According to r2SCAN+rVV10 on r2SCAN geometries, an extra Cu atom in amorphous SiOₓ with x = 1.5 (mean over cells' lowest sites) (remark: not checked against measurements; the glass is a bond-switching model) has a transition level ε(+/0) measured from the VBM of 1.59 eV and a transition level ε(0/−) measured from the VBM of 2.06 eV. According to r2SCAN with HSE06 band edges, boron at the tungsten position (BW) in tungstia [P2_1/c, monoclinic] (remark: the host's gap is unsure; the carriers probably lie mostly on the host's atoms) has a transition level ε(3+/2+) measured from the VBM of 0.67 eV and a transition level ε(3+/2+) measured down from the CBM of 2.44 eV. At the r2SCAN with HSE06 band edges level, nickel at the cadmium position (NiCd) in cubic cadmium monosulfide [F-43m, cubic] (remark: less sure for a partly filled d or f shell; this method missed its lab check) shows a transition level ε(+/0) measured from the VBM of 0.48 eV and a transition level ε(+/0) measured down from the CBM of 1.63 eV. According to r2SCAN+rVV10, a vacancy of Se beside a vacancy of Se in the same plane in free-standing monolayer GaSe (remark: such values missed their lab check) has a transition level ε(2+/+) measured from the VBM of -0.20 eV, a transition level ε(2+/+) measured down from the CBM of 2.79 eV, a vacuum-referenced (+2/+1) charge transition level of -6.28 eV, a transition level ε(+/0) measured from the VBM of 0.20 eV, a transition level ε(+/0) measured down from the CBM of 2.39 eV and a vacuum-referenced (+1/0) charge transition level of -5.88 eV.